BaMnAs in P4/nmm | rVV10+SOC | DOS near E$_{F}$ (about ±0.2 eV): 0.693 states/eV per atom | largest local magnetic moment (spin contribution): 2.006 μB | maximum on-site orbital magnetic moment (absolute value): 0.027 μB
Ti$_{3}$TaIn$_{2}$C$_{2}$ in P3m1, trigonal | r2SCAN | DOS near E$_{F}$ (about ±0.2 eV): 0.364 states/eV per atom
HfCrSi$_{2}$C$_{4}$ in P3m1, trigonal | PBEsol | DOS near E$_{F}$ (about ±0.2 eV): 0.275 states/eV per atom | spin polarization near the Fermi level: 25.00 % | largest local magnetic moment (spin contribution): 1.459 μB
Sc3PdNi2 in P4/mmm | rev-vdW-DF2 | DOS near E$_{F}$ (about ±0.2 eV): 0.625 states/eV per atom
LaNiCuSi in P$\bar{6}$m2, hexagonal, on the lattice of SrNiCuSi | rev-vdW-DF2 | DOS near E$_{F}$ (about ±0.2 eV): 0.727 states/eV per atom
MgZrCu$_{4}$ in F$\bar{4}$3m, cubic | LDA | DOS near E$_{F}$ (about ±0.2 eV): 0.449 states/eV per atom
L12 ZrPt3 in Pm-3m, +0.75% biaxial strain in the (001) plane | MS-B86bl | DOS near E$_{F}$ (about ±0.2 eV): 0.124 states/eV per atom | ΔE vs. the undeformed cell: 2.068 meV per atom | ⟨σ$_{∥}$⟩ (tension positive): 2.729 GPa
HfAlC$_{2}$ in P4/mmm, tetragonal | r2SCAN | DOS near E$_{F}$ (about ±0.2 eV): 0.582 states/eV per atom | average v$_{F}$: 4.580 10⁵ m/s